{"compound": "MoSi2 contact on Si(110), with Zr segregation", "method": "r2SCAN with HSE06 band edges", "remark": "this method failed its lab check", "n-type Schottky barrier height [eV]": 0.44, "p-type Schottky barrier height [eV]": 0.68}